DFT results

[LAK on r2SCAN geometries] amorphous InGaZnO4 (a-InGaZnO4), O atom (bonded to 2 In and 2 Ga at 1.82 to 2.61 Å), defect-free, melt-quenched sample 7 (remark: such values missed their lab check; a learned potential made the glass): quadrupole coupling C_Q of ¹⁷O = 3.11 MHz